An ordered monolayer of the phosphonic acid C10H6F17O3P (R-PO(OH)2 → RPO3* + H2, R = 1H,1H,2H,2H-perfluorodecyl) on bare W(110) surface (2.83 molecules per nm², 1 per cell) was studied in optB88-vdW on rev-vdW-DF2 geometries (remark: this kind of calculation missed its lab check; such changes were mostly too negative; noisy by about 0.05 eV), where its coating-induced work function change equals -0.69 eV.
An ordered monolayer of the thiol C10H5F17S (R-SH → RS* + ½ H2, R = 1H,1H,2H,2H-perfluorodecyl) on bare Cu(100) surface (3.16 molecules per nm², 1 per cell) was studied in optB88-vdW on rev-vdW-DF2 geometries (remark: this kind of calculation missed its lab check; without the metal adatoms that real thiolates bind; such changes were mostly too negative; noisy by about 0.05 eV), where its coating-induced work function change equals 0.18 eV.
An ordered monolayer of the thiol C11H24S (R-SH → RS* + ½ H2, R = undecyl) on bare Co(0001) surface (4.76 molecules per nm², 1 per cell) was studied in optB88-vdW on rev-vdW-DF2 geometries (remark: this kind of calculation missed its lab check; such changes were mostly too negative; noisy by about 0.05 eV), where its coating-induced work function change equals -1.78 eV.
An ordered monolayer of the aminosilane C10H17NSi (O-H* + R-SiMe2(NMe2) → O-SiMe2R* + HNMe2, R = phenyl) on hydroxylated α-quartz SiO2(0001) (9.7 geminal silanols/nm²) (3.25 molecules per nm², 2 per cell) was studied in r²SCAN+rVV10 on rev-vdW-DF2 geometries (remark: this kind of calculation missed its lab check; such changes were mostly too negative; includes a rearrangement of the surface), where its work function shift relative to the uncoated surface, from the vacuum potential step in the absence of band bending equals -1.48 eV.
Within optB88-vdW on rev-vdW-DF2 geometries, an ordered monolayer of the thiol C2H6S (R-SH → RS* + H*, R = ethyl, H* on a surface anion) on bare (0001) surface of α-Al2O3 (3.41 molecules per nm², 2 per cell) (remark: this kind of calculation missed its lab check; such changes were mostly too negative) is found to have a work function shift relative to the uncoated surface, from the vacuum potential step in the absence of band bending of 1.12 eV.
Within BEEF-vdW on rev-vdW-DF2 geometries, an ordered monolayer of the thiol C11H24S (R-SH → RS* + ½ H2, R = undecyl) on bare Ag(111) surface (5.56 molecules per nm², 2 per cell) (remark: this kind of calculation missed its lab check; without the metal adatoms that real thiolates bind; such changes were mostly too negative) is found to have a coating-induced work function change of -0.69 eV.
An ordered monolayer of the carboxylic acid C3H6O2 (R-COOH → RCOO* + H*, R = ethyl, H* on a surface anion) on pristine (111) face of Cu2O (4.84 molecules per nm², 3 per cell) was studied in r²SCAN+rVV10 on rev-vdW-DF2 geometries (remark: this kind of calculation missed its lab check; such changes were mostly too negative; a non-stoichiometric surface may be more stable; not every molecule is bonded to the surface; protons moved, so the layer isn't quite the equation's product; includes a rearrangement of the surface), where its work function shift relative to the uncoated surface, from the vacuum potential step in the absence of band bending equals -1.20 eV.
Within r²SCAN+rVV10 on rev-vdW-DF2 geometries, an ordered monolayer of the thiol C18H38S (R-SH → RS* + H*, R = octadecyl, H* on a surface anion) on bare rutile TiO2(110) (5.23 molecules per nm², 2 per cell) (remark: this kind of calculation missed its lab check; sensitive to the slab's thickness; such changes were mostly too negative; not every molecule is bonded to the surface; protons moved, so the layer isn't quite the equation's product) is found to have a work function shift relative to the uncoated surface, from the vacuum potential step in the absence of band bending of -0.86 eV.